Simulation summary

| Compound | Symmetry | Case | Theory | Remark | Result |
|---|---|---|---|---|---|
| cubic Mo | Im-3m | self-supporting film (orientation (100), thickness 1.1 nm), 7-atomic-layer slab, ordered H adsorption on the top side at a coverage of 10.1 × 10¹⁴ atoms/cm², conduction along [011] at 300 K | RPBE on rescaled r2SCAN geometries | not checked against measurements | ballistic conductance per width (Fermi level shifted by -0.2 eV) 11.6 G₀/nm; ballistic conductance per width (Fermi level shifted by -0.1 eV) 12.1 G₀/nm; ballistic conductance per width (Fermi level shifted by +0.1 eV) 11.9 G₀/nm; ballistic conductance per width (Fermi level shifted by +0.2 eV) 11.6 G₀/nm |
| cubic Ir | Fm-3m | self-supporting film (orientation (110), thickness 1.09 nm), 8-atomic-layer film with current flowing along [001] at 300 K | r²SCAN | not checked against measurements; a lower magnetic state may have been missed; magnetic here, unlike the bulk, perhaps spuriously; functionals differ widely on its moments | ballistic conductance per width (Fermi level shifted by -0.2 eV) 17.2 G₀/nm; ballistic conductance per width (Fermi level shifted by -0.1 eV) 16.8 G₀/nm; ballistic conductance per width (Fermi level shifted by +0.1 eV) 19.4 G₀/nm; ballistic conductance per width (Fermi level shifted by +0.2 eV) 19.6 G₀/nm |
| cubic RuAl | Pm-3m | self-supporting film (orientation (111), thickness 1.12 nm), conduction along [1-21] at 300 K, 13 layers of atoms, each face ending in aluminum | PBEsol on rescaled r2SCAN geometries | not checked against measurements | ballistic conductance per width 10.7 G₀/nm; ballistic conductance per cross-sectional area 0.743 ×10¹⁵ S/m²; ratio to the bulk's ballistic conductance per area 0.541; ratio to the bulk's conductivity (at the same constant relaxation time) 0.229 |
| cubic Cu | Fm-3m | self-supporting film (orientation (110), thickness 0.25 nm), 2-atomic-layer film with current flowing along [1-10] at 300 K | r²SCAN | not checked against measurements | ballistic conductance per width (Fermi level shifted by -0.2 eV) 4.26 G₀/nm; ballistic conductance per width (Fermi level shifted by -0.1 eV) 4.49 G₀/nm; ballistic conductance per width (Fermi level shifted by +0.1 eV) 4.82 G₀/nm; ballistic conductance per width (Fermi level shifted by +0.2 eV) 4.98 G₀/nm |
| hexagonal MoP | P-6m2 | self-supporting film (orientation (0001), thickness 1.11 nm), conduction along [1-100] at 300 K, 7 layers of atoms, each face ending in molybdenum | r²SCAN | not checked against measurements | ballistic conductance per width (Fermi level shifted by -0.2 eV) 11.7 G₀/nm; ballistic conductance per width (Fermi level shifted by -0.1 eV) 10.5 G₀/nm; ballistic conductance per width (Fermi level shifted by +0.1 eV) 6.85 G₀/nm; ballistic conductance per width (Fermi level shifted by +0.2 eV) 8.46 G₀/nm |